Q: What does HSE06 give for the B<sub>Si</sub>–v<sub>O</sub> complex in hafnon (HfSiO<sub>4</sub>) (charge 0, spin 1/2, about Cs symmetry, nucleus: Hf with 7 O at 2.10 to 2.29 Å, 3.61 Å from the atom with the most spin) (remark: hardly checked against measurements for such a metal; the orbital term is left out, and may be large; the isotropic part lacks core polarization)?
A: The smallest-magnitude principal value of the ¹⁷⁷Hf hyperfine tensor is 56.1 MHz, the ¹⁷⁷Hf HFC principal value A<sub>ii</sub> (second largest in magnitude) is 65.0 MHz and the ¹⁷⁷Hf A-tensor eigenvalue of largest magnitude is 87.8 MHz.

Task: estimate the HSE06 result for S on O's site next to interstitial F in monoclinic HfO2 (P21/c) (charge 0, spin 1/2, on the O site with 3 Hf at a mean 2.08 Å, about C1 symmetry, nucleus: Hf with 7 O at 2.10 to 2.25 Å and 1 S at 2.55 Å, 2.55 Å from the atom with the most spin) (remark: this charge is never the stable one; the isotropic part lacks core polarization).
Answer: smallest-magnitude principal value of the ¹⁷⁷Hf hyperfine tensor -10.2 MHz, ¹⁷⁷Hf HFC principal value A<sub>ii</sub> (second largest in magnitude) -11.5 MHz and ¹⁷⁷Hf A-tensor eigenvalue of largest magnitude -12.4 MHz

Task: estimate the HSE06 result for W on Hf's site next to Y on Hf's site in HfZrO4 (Pc) (polar orthorhombic phase, Hf and Zr in alternate (001) planes, charge -1, spin 1, about C1 symmetry, nucleus: Hf with 7 O at 2.05 to 2.25 Å, 3.53 Å from the atom with the most spin) (remark: hardly checked against measurements for such a metal; the isotropic part lacks core polarization).
Answer: smallest-magnitude principal value of the ¹⁷⁷Hf hyperfine tensor 4.01 MHz, ¹⁷⁷Hf HFC principal value A<sub>ii</sub> (second largest in magnitude) 4.23 MHz and ¹⁷⁷Hf A-tensor eigenvalue of largest magnitude 4.97 MHz

Q: What does HSE06 give for the Hf<sub>La</sub>–O<sub>i</sub> complex in hexagonal La<sub>2</sub>O<sub>3</sub> (No. 164) (charge 0, spin 1/2, about Cs symmetry, nucleus: Hf with 5 O at 2.00 to 2.11 Å, part of the defect, 3.32 Å from the atom with the most spin) (remark: this charge is never the stable one; the isotropic part lacks core polarization)?
A: The smallest-magnitude principal value of the ¹⁷⁷Hf hyperfine tensor is -5.04 MHz, the ¹⁷⁷Hf HFC principal value A<sub>ii</sub> (second largest in magnitude) is -10.2 MHz and the ¹⁷⁷Hf A-tensor eigenvalue of largest magnitude is -11.0 MHz.